Simulation summary

| formula | case | theory | remark | log10 of an upper bound on the rate constant in s⁻¹ (300 °C, in 100 Pa of N2) |
|---|---|---|---|---|
| gas-phase reaction CH3NHCN → CH3 + NHCN | - | a collision-limit estimate on CCSD(T)//PBE0-D3(BJ) with Lindemann falloff | not checked against measurements; the program warned about an electronic state | -11.9 |
| the gas-phase reaction Al(CH3CH(CH2)CH3)2F → Al(CH3CH(CH2)CH3)F + CH3CH(CH2)CH3 | - | a collision-limit estimate on r2SCAN-D4//PBE0-D3(BJ) with Lindemann falloff | not checked against measurements | -7.0 |
| gas-phase reaction RhCl3 → RhCl2 + Cl | - | a collision-limit estimate on PBE0-D3(BJ) with Lindemann falloff | not checked against measurements; a ground state's spin is unsure; the products need a change of spin | -5.7 |
| gas-phase reaction NO → N + O | - | a collision-limit estimate on PBE0-D3(BJ) with Lindemann falloff | not checked against measurements | -50.4 |
| gas-phase reaction RuF4 → RuF3 + F | - | a collision-limit estimate on r2SCAN-D4//PBE0-D3(BJ) with Lindemann falloff | not checked against measurements | -19.2 |
| gas-phase reaction MoOBr2 → MoBr2 + O | - | a collision-limit estimate on CCSD(T)//PBE0-D3(BJ) with Lindemann falloff | not checked against measurements | -44.4 |
| gas-phase reaction CH2CHCCH → CH2CCCH + H | - | a collision-limit estimate on ωB97M(2)//PBE0-D3(BJ) with Lindemann falloff | not checked against measurements | -21.7 |
| gas-phase reaction W((CH3)3CN)2(N(CH3)2)2 → W(CH3C(CH3)N)((CH3)3CN)(N(CH3)2)2 + CH3 | - | a collision-limit estimate on PBE0-D3(BJ) with Lindemann falloff | not checked against measurements | -5.5 |
| gas-phase reaction SiCl3OH → SiCl3O + H | - | a collision-limit estimate on ωB97M-V//PBE0-D3(BJ) with Lindemann falloff | not checked against measurements | -30.0 |
| gas-phase reaction Ni(CO)4 → Ni(CO)3 + CO | - | a collision-limit estimate on ωB97M(2)//PBE0-D3(BJ) with Lindemann falloff | not checked against measurements | 2.6 |
| gas-phase reaction Al(N(CH3)2)2(iPr-amd) → Al(N(CH3)2)2 + iPr-amd | iPr-amd: N,N'-diisopropylacetamidinate | a collision-limit estimate on r2SCAN-D4//PBE0-D3(BJ) with Lindemann falloff | not checked against measurements | -21.8 |
| gas-phase reaction dmbd → CH3C(CH2)CCH2 + CH3 | dmbd: 2,3-dimethylbutadiene | a collision-limit estimate on ωB97M(2)//PBE0-D3(BJ) with Lindemann falloff | not checked against measurements | -15.5 |